First-principles data

Compound & Space group & System & Functional & Remark & Result \\
\hline
Ga$_2$CdS$_4$ & Fd$\bar{3}$m, cubic & +2.4% uniaxial deformation along [001] & r2SCAN & - & strain energy 1.054 meV per atom; σ (uniaxial, tension positive) 0.741 GPa \\
vacancy-ordered double perovskite TiCs$_2$Cl$_6$ & - & strained +1.5% in shear between [110] and [001] & PBE & - & strain energy 0.115 meV per atom; τ$_{shear}$ 0.077 GPa \\
NbTaP$_2$ & Imm2, orthorhombic & ε$_{biax}$ = +2% in the (001) plane, all other strains zero & PBE & - & strain energy 18.53 meV per atom; mean biaxial stress (tension positive) 9.066 GPa \\
GeSiCSn & P3m1, trigonal & ε$_{biax}$ = +2.4% in the (0001) plane, all other strains zero & HSE06 & doubtful: it includes the strain energy of another functional's geometry & strain energy 29.90 meV per atom \\
SiSn & R3m, rhombohedral & -2.25% strain along [11$\bar{2}$0], no Poisson relaxation & MACE-MPA-0 (machine-learned potential) & - & strain energy 4.098 meV per atom; σ (uniaxial, tension positive) -2.160 GPa \\
AgCs$_3$O & P6$_3$/mmc, hexagonal & ε$_{biax}$ = -3% in the (10$\bar{1}$0) plane, all other strains zero & LDA & - & strain energy 7.687 meV per atom; mean biaxial stress (tension positive) -1.270 GPa \\
SiO$_2$ & P1, triclinic & -2% (001) biaxial strain & PBEsol & - & strain energy 3.905 meV per atom; mean biaxial stress (tension positive) -1.527 GPa \\
SnSiGe$_2$ & P3m1, trigonal & +3% uniaxial deformation along [1$\bar{1}$00] & MACE-MPA-0 (machine-learned potential) & - & strain energy 4.842 meV per atom; σ (uniaxial, tension positive) 2.010 GPa \\